Computed values

* (110)-oriented molybdenum with 3.6 × 10¹⁴ nitrogen atoms/cm² added to its bare surface, recoil ejection of MoN from the surface, kick along the outward normal to the group MoN as a whole with ligands that it shared with its neighbours, which has 10 Mo-Mo and 2 N-Mo bonds to the surface and whose Mo lies 1.08 Å below the highest atom, 0.84 nm² cell at 0 K: r2SCAN molecular dynamics (remark: not checked against measurements) outward kinetic energy left to the Mo once it has escaped (estimated after a recoil of 10.93 eV) 0.01 eV, outward kinetic energy left to the Mo once it has escaped (estimated after a recoil of 11.53 eV) 0.04 eV, outward kinetic energy left to the Mo once it has escaped (estimated after a recoil of 15.52 eV) 4.44 eV